DFT results

When a rutile-type CaCl2(101) slab (thickness t = 3.5 Å) is calculated with DFT-PBEsol, the EA is 2.17 eV.
When a Li atom occupying a Si lattice site in orthorhombic SiSe2 (1 in every 12 substituted) is calculated with HSE06+D3(BJ), the calculated maximum gap around the Fermi energy is 1.731 eV, the calculated E_gap (HOMO-LUMO) is 0.289 eV, the cell spin magnetic moment is 3 μB and the largest single-site spin moment (m_max) is 0.421 μB. Measurements on undoped SiSe2 (phase not stated) find a band gap of 2.4 eV.
We ran r2SCAN+SOC on MgMo2Si2 (P4/mbm) and found that its average volume per atom is 14.5 Å³/atom.
When GdTaO4 (P2/c) is calculated with DFT-PBEsol, the largest single-site spin moment (m_max) is 6.870 μB.
We ran DFT-r2SCAN on Nb substituting for Ta in CsB2TaO6 (Pmn21) (1 in 4) and found that its substitutional energy is 0.80 eV.
We ran DFT-r2SCAN on a neutral vacancy on the Pt sublattice (site 2 of 4) in ordered PtGe0.5Si0.5 (Pmc2_1) (relative to the pure elements, supercell of 32 atoms) and found that its defect formation energy is 1.42 eV.
We ran PET-MAD-S 1.6 (machine-learned potential) on a CdGaAsS(11-20) slab (R3m) (thickness t = 4.0 Å) and found that its γ_surf is 0.45 J/m².
We ran BEEF-vdW on a Rb2PdH4(100) slab (P4_2/mnm) (thickness t = 11.6 Å) and found that its ionization energy is 4.57 eV.
We ran DFT-HSE06 on ordered Ba0.5Sr0.5AuAs0.25P0.75 (C2) and found that its calculated band gap is 0.00 eV.
When a neutral Se antisite on the S site (site 3 of 3) in ordered MgPbS1.5Se0.5 (Pm) (32-atom host supercell) is calculated with DFT-HSE06, the calculated maximum gap around the Fermi energy is 1.269 eV and the calculated E_gap (HOMO-LUMO) is 1.269 eV.
When a neutral S vacancy (site 1 of 4) in SnPtS4 (P-3m1) (36-atom cell, from the pure elements) is calculated with rev-vdW-DF2, the defect formation energy is 1.58 eV.
When a Mn atom occupying a Cd lattice site in CdCN2 (R-3m) (6.25% Mn substitution) is calculated with DFT-HSE06, the lattice parameter a is 3.557 Å, the c-axis lattice parameter is 14.48 Å, the ⟨d⟩ from the doped site to its 6 NNs is 2.285 Å and the atomic volume change ΔΩ/Ω0 is -0.783 %.
When a Fe atom occupying a Co lattice site (next to 12 Co) in RuRh2Co2 (P3m1) (25% Fe substitution) is calculated with PBEsol+SOC, the density of states within about 0.4 eV of the Fermi energy is 1.357 states/eV per atom, the cell spin magnetic moment is 7.509 μB, the largest single-site spin moment (m_max) is 2.561 μB and the maximum on-site orbital magnetic moment (absolute value) is 0.099 μB.
When Se substituting for Te in ZrInTe (P4/nmm) (1 in 8) is calculated with PET-OMAD-S (machine-learned potential), the substitutional energy is -0.37 eV.
We ran MACE-MPA-0 (machine-learned potential) on Al3Pt2 (P-3m1) and found that its average volume per atom is 16.2 Å³/atom.
We ran optPBE-vdW on a TaVB4(11-20) slab (P6/mmm) (thickness t = 4.6 Å) and found that its workfunction is 5.45 eV.